Calculated properties

Within transition-state theory on rev-vdW-DF2//r²SCAN+rVV10, the reaction O-GaMe2* + H → O-GaMe(CH2)* + H2 (hydrogen abstraction by a radical; following O-H* + GaMe3 → O-GaMe2* + CH4; the grafted Ga is bonded to one O and one OH of the surface) on α-cristobalite SiO2(101) with 4.9 single silanols per nm² (1.63 nm² cell) (remark: not checked against measurements) is found to have a log10 of the pseudo-first-order rate constant (s⁻¹) for reaction of a free site with the gas at 1 Torr and 100 °C of 4.4, a log10 of the pseudo-first-order rate constant (s⁻¹) for reaction of a free site with the gas at 1 Torr and 200 °C of 4.5, a log10 of the pseudo-first-order rate constant (s⁻¹) for reaction of a free site with the gas at 1 Torr and 300 °C of 4.7 and a log10 of the pseudo-first-order rate constant (s⁻¹) for reaction of a free site with the gas at 1 Torr and 400 °C of 4.8.

Within transition-state theory on HSE06-D3(BJ)//r²SCAN+rVV10 with a CCSD(T) cluster correction, the etch step (*Ge)(*Si)Si(OH)2 + H2O(g) → (*Ge)Si(OH)3 + *SiH (H2O breaking the Si-Si back bond; once the site has reacted with 1 H2O) on hydrogen-passivated Si0.5Ge0.5(100)-2×1 surface with a single H bonded to every dimer atom (at the Si that starts bonded to O at 1.64, O at 1.65, Si at 2.36 and Ge at 2.41 Å, whose 2.36 Å bond breaks, 1.22 nm² cell) (remark: r2SCAN+rVV10 missed its lab check on barriers; one random arrangement of the alloy) is found to have a log₁₀[r(1 Torr, 25 °C)/s⁻¹] for reaction from the gas phase (r per free site) of -15.7, a log₁₀[r(1 Torr, 250 °C)/s⁻¹] for reaction from the gas phase (r per free site) of -8.2, a log₁₀[r(1 Torr, 600 °C)/s⁻¹] for reaction from the gas phase (r per free site) of -4.2, a log₁₀[k(25 °C)/s⁻¹] for reaction from the adsorbed complex of -11.6, a log₁₀[k(250 °C)/s⁻¹] for reaction from the adsorbed complex of -1.6 and a log₁₀[k(600 °C)/s⁻¹] for reaction from the adsorbed complex of 3.7.

The etch step H2O2(g) → H2O (near the surface, with no covalent bond to it) + O (on a further Si and its neighbour Si), with the surface's Si-Si parted (the first reaction of H2O2 near the Si-Si dimer bond of (*Si)2(*SiH)SiH; biaxially strained by +2%) on Si(100)-2×1 with the dangling bond of every dimer atom saturated by one H (A_cell = 1.23 nm²) was studied in transition-state theory on RPBE//r²SCAN+rVV10 (remark: r2SCAN+rVV10 missed its lab check on barriers; another bond may react more easily), where its log₁₀[r(1 Torr, 25 °C)/s⁻¹] for reaction from the gas phase (r per free site) equals -14.7, its log₁₀[r(1 Torr, 250 °C)/s⁻¹] for reaction from the gas phase (r per free site) equals -7.4 and its log₁₀[r(1 Torr, 600 °C)/s⁻¹] for reaction from the gas phase (r per free site) equals -3.3.

The reaction SiH4(g) → SiH3* + H* (dissociative adsorption; SiH3 goes to the N atom and H to the Al atom) at two bonded surface atoms (bare Al and bare N) on clean (11-20)-oriented AlN surface (in-plane supercell area 1.07 nm²) was studied in transition-state theory on r²SCAN+rVV10 (remark: this method missed its lab check on barriers), where its log10 of the gas-surface reaction rate in s⁻¹ per free site at a reactant gas pressure of 1 Torr and 1100 °C equals 4.6, its log10 of the gas-surface reaction rate in s⁻¹ per free site at a reactant gas pressure of 1 Torr and 1350 °C equals 4.3, its log10 of the gas-surface reaction rate in s⁻¹ per free site at a reactant gas pressure of 1 Torr and 1600 °C equals 4.1, its lg(k/s⁻¹), adsorbed state → TS, at 1100 °C equals 12.5, its lg(k/s⁻¹), adsorbed state → TS, at 1350 °C equals 12.5 and its lg(k/s⁻¹), adsorbed state → TS, at 1600 °C equals 12.5.

The etch step *InCl2 + Cl2(g) → *InCl2-Cl + Cl (on 1 As and 1 In) (Cl2 splitting its Cl-Cl bond; once the site has reacted with 2 Cl2) on (110)-oriented In0.5Ga0.5As with a clean surface (1.46 nm² slab cell) was studied in transition-state theory on HSE06-D3(BJ)//r²SCAN+rVV10 (remark: not checked against measurements; a barrierless path may exist; a lower path may exist; a surface atom is also pulled from its site; the alloy is an ordered stand-in; the saddle may be that of another motion), where its log10 of the rate of passing over the activation barrier in s⁻¹ per available site, gas reactant at 1 Torr, 600 °C equals 4.1, its log10 of the rate constant (s⁻¹) from an intermediate at 25 °C equals 4.8, its log10 of the rate constant (s⁻¹) from an intermediate at 250 °C equals 7.9 and its log10 of the rate constant (s⁻¹) from an intermediate at 600 °C equals 9.6.

The ligand transfer F* + SiCl4 → Cl* + SiFCl3, which hands Cl to the added Al atom (originally bonded to 5 F; already with 1 Cl in place of as many F) on α-AlF3(01-12) with a single AlF3 ad-unit (1.92 nm² slab cell) was studied in transition-state theory on rev-vdW-DF2//r²SCAN+rVV10 (remark: r2SCAN+rVV10 missed its lab check on barriers; a lower path may exist; the barrier may be largely the molecule's release from another site), where its log10 of the rate of passing over the activation barrier in s⁻¹ per available site, gas reactant at 1 Torr, 150 °C equals -7.5, its log10 of the rate of passing over the activation barrier in s⁻¹ per available site, gas reactant at 1 Torr, 250 °C equals -5.8, its log10 of the rate of passing over the activation barrier in s⁻¹ per available site, gas reactant at 1 Torr, 350 °C equals -4.5, its log10 of the rate coefficient in s⁻¹ for crossing the activation barrier from the adsorbed state, 150 °C equals -1.3, its log10 of the rate coefficient in s⁻¹ for crossing the activation barrier from the adsorbed state, 250 °C equals 1.4 and its log10 of the rate coefficient in s⁻¹ for crossing the activation barrier from the adsorbed state, 350 °C equals 3.2.

The reaction NH3(g) + CH3* → NH2* + CH4(g) (exchange with a surface group; the molecule's H atom bonds to the surface group's C atom, and the rest of the molecule stays on the surface) at a surface Ga atom on H-terminated GaN(0001) apart from the reaction site (H coverage of 3/4 monolayer, adjacent Ga-H group, surface supercell of 1.05 nm²) was studied in transition-state theory on HSE06-D3(BJ)//r²SCAN+rVV10 (remark: not checked against measurements), where its log10 of the gas-surface reaction rate in s⁻¹ per free site at a reactant gas pressure of 1 Torr and 700 °C equals 3.8, its log10 of the gas-surface reaction rate in s⁻¹ per free site at a reactant gas pressure of 1 Torr and 900 °C equals 3.5, its log10 of the gas-surface reaction rate in s⁻¹ per free site at a reactant gas pressure of 1 Torr and 1100 °C equals 3.3, its lg(k/s⁻¹), adsorbed state → TS, at 700 °C equals 5.6, its lg(k/s⁻¹), adsorbed state → TS, at 900 °C equals 6.8 and its lg(k/s⁻¹), adsorbed state → TS, at 1100 °C equals 7.8.

The etch step Cl2(g) → Cl (on 1 Mg) + Cl (on 1 O) (Cl2 breaking its Cl-Cl bond) on bare MgO(100) (1.41 nm² cell) was studied in transition-state theory on r²SCAN+rVV10 (remark: not checked against measurements; a lower path may exist), where its log₁₀[r(1 Torr, 250 °C)/s⁻¹] for reaction from the gas phase (r per free site) equals 0.5, its log₁₀[r(1 Torr, 600 °C)/s⁻¹] for reaction from the gas phase (r per free site) equals 1.4, its log₁₀[k(25 °C)/s⁻¹] for reaction from the adsorbed complex equals -2.6, its log₁₀[k(250 °C)/s⁻¹] for reaction from the adsorbed complex equals 3.9 and its log₁₀[k(600 °C)/s⁻¹] for reaction from the adsorbed complex equals 7.3.

The etch step (*N)2SiF2 + HF(g) → (*N)SiF3 + *NH (HF breaking the Si-N back bond, with a neighbouring group of the surface as the proton's relay; once the site has reacted with 1 HF; the site also has a dative bond to *NH) on a-Si3N4 surface at coverages of 4.3 nm⁻² for NH2 and 4.3 nm⁻² for NH (at the Si that starts bonded to F at 1.64, F at 1.68, N at 1.86, N at 1.96 and N at 1.97 Å, whose 1.86 Å bond breaks, 1.16 nm² cell) was studied in transition-state theory on HSE06-D3(BJ)//r²SCAN+rVV10 (remark: r2SCAN+rVV10 missed its lab check on barriers; its edge-sharing tetrahedra may be unusually reactive; one patch of a glass that a learned potential made; one site of one small amorphous model; the surface is metastable, as it has a lower form), where its log₁₀[r(1 Torr, 250 °C)/s⁻¹] for reaction from the gas phase (r per free site) equals -1.7, its log₁₀[r(1 Torr, 600 °C)/s⁻¹] for reaction from the gas phase (r per free site) equals 0.0, its log₁₀[k(25 °C)/s⁻¹] for reaction from the adsorbed complex equals -9.6, its log₁₀[k(250 °C)/s⁻¹] for reaction from the adsorbed complex equals 0.0 and its log₁₀[k(600 °C)/s⁻¹] for reaction from the adsorbed complex equals 5.1.

The ligand transfer F* + SiCl3(CH3) → Cl* + SiFCl2(CH3), which hands Cl to a top Zn atom (originally bonded to 4 F and 1 O) on fluorinated wurtzite ZnO (10-10) surface with an F coverage of 11.9 nm⁻² (1.34 nm² slab cell) was studied in transition-state theory on ωB97M-V//r²SCAN+rVV10 (remark: r2SCAN+rVV10 missed its lab check on barriers; the surface is metastable, as it has a lower form), where its log10 of the rate of passing over the activation barrier in s⁻¹ per available site, gas reactant at 1 Torr, 150 °C equals -0.2, its log10 of the rate of passing over the activation barrier in s⁻¹ per available site, gas reactant at 1 Torr, 250 °C equals -0.1, its log10 of the rate of passing over the activation barrier in s⁻¹ per available site, gas reactant at 1 Torr, 350 °C equals 0.0, its log10 of the rate coefficient in s⁻¹ for crossing the activation barrier from the adsorbed state, 150 °C equals 4.8, its log10 of the rate coefficient in s⁻¹ for crossing the activation barrier from the adsorbed state, 250 °C equals 6.1 and its log10 of the rate coefficient in s⁻¹ for crossing the activation barrier from the adsorbed state, 350 °C equals 7.0.

Within transition-state theory on ωB97M-V//r²SCAN+rVV10, the ligand transfer O* + CF4 → O-CF3* + F*, which hands F to a top Mo atom (originally bonded to 6 O) on α-MoO3 (010), clean surface (1.29 nm² slab cell) (remark: not checked against measurements; the slab may be too thin) is found to have a log10 of the rate of passing over the activation barrier in s⁻¹ per available site, gas reactant at 1 Torr, 150 °C of -37.8, a log10 of the rate of passing over the activation barrier in s⁻¹ per available site, gas reactant at 1 Torr, 250 °C of -30.1, a log10 of the rate of passing over the activation barrier in s⁻¹ per available site, gas reactant at 1 Torr, 350 °C of -24.9, a log10 of the rate coefficient in s⁻¹ for crossing the activation barrier from the adsorbed state, 150 °C of -29.6, a log10 of the rate coefficient in s⁻¹ for crossing the activation barrier from the adsorbed state, 250 °C of -21.7 and a log10 of the rate coefficient in s⁻¹ for crossing the activation barrier from the adsorbed state, 350 °C of -16.3.

The reaction GaCl3(g) → GaCl2* + Cl* (dissociative adsorption) at the two atoms of one dimer (bare As and bare As) on clean GaAs(001)-β2(2×4) (the dimer is a top one, 2.55 nm² cell) was studied in transition-state theory on RPBE//r²SCAN+rVV10 (remark: r2SCAN+rVV10 missed its lab check on barriers), where its log10 of the gas-surface reaction rate in s⁻¹ per free site at a reactant gas pressure of 1 Torr and 400 °C equals -8.6, its log10 of the gas-surface reaction rate in s⁻¹ per free site at a reactant gas pressure of 1 Torr and 550 °C equals -6.5, its log10 of the gas-surface reaction rate in s⁻¹ per free site at a reactant gas pressure of 1 Torr and 700 °C equals -5.1, its lg(k/s⁻¹), adsorbed state → TS, at 400 °C equals -1.4, its lg(k/s⁻¹), adsorbed state → TS, at 550 °C equals 1.3 and its lg(k/s⁻¹), adsorbed state → TS, at 700 °C equals 3.2.